Computed values

Calculations on the (010) surface of Hf5ZrRu6 (Cmmm) (6.8 Å film) with DFT (r2SCAN) yield a surface energy of 2.59 J/m².
Calculations on the (010) surface of Sr3As2 (Immm) (11.9 Å film) with PET-OMAD-S (machine-learned potential) yield a surface energy of 0.37 J/m².
With hybrid DFT (HSE06), we obtain for the (100) tetragonal ZrIn3 surface (I4/mmm) (4.2 Å thin film) (remark: doubtful: it includes the strain energy of another functional's geometry) a surface energy of 1.19 J/m².
Calculations on the (010) monoclinic NaAuSe2 surface (P21/c) (12.5 Å thin film) with DFT (PBEsol) yield a surface energy of 0.70 J/m².